Ta6Cd3Ag (Amm2, orthorhombic)
functional: LDA
remark: doubtful: it includes the strain energy of another functional's geometry
heat of formation: 0.15 eV/atom

CaCd2As2 (P-3m1, trigonal)
functional: r²SCAN
heat of formation: -0.74 eV/atom

sodium yttrium sulfide (R-3m, rhombohedral)
functional: RPA@r²SCAN
heat of formation: -2.25 eV/atom

MgSiAs2 (Pna21)
functional: LDA
heat of formation: -0.30 eV/atom

BaIr2BP (I4mm)
functional: HSE
heat of formation: -0.83 eV/atom

LaInC (P4/nmm, tetragonal)
functional: GGA-PBEsol
heat of formation: 0.39 eV/atom

SrMg2Ag3 (P6/mmm, hexagonal)
functional: SCAN
remark: doubtful: it includes the strain energy of another functional's geometry
heat of formation: -0.25 eV/atom

RbSbO2 (C2/c)
functional: LDA
remark: doubtful: it relaxed to a cell whose proportions differ from the given one's by over 8%
heat of formation: -1.58 eV/atom

Mg2Hg3Zn3Se8 (P3m1)
functional: PET-OMAD-S+D3(BJ) (machine-learned potential)
heat of formation: -0.54 eV/atom

Mg2PtZn3 (R-3m, rhombohedral)
functional: r²SCAN+SOC
heat of formation: -0.47 eV/atom

LaTeSe2O (P4/nmm)
functional: HSE
heat of formation: -1.64 eV/atom

LaPtZn2 (R3m, rhombohedral)
functional: r²SCAN
heat of formation: -0.71 eV/atom